{"compound": "Ru(acac)3 adsorbed on bare Ru(0001)", "system": "associative (non-dissociative) adsorption at 0.63 nm⁻²", "method": "rev-vdW-DF2", "remark": "partly dissociated, with a bond stretched by over 18%", "shortest adsorbate Ru–surface Ru bond length [Å]": 2.64}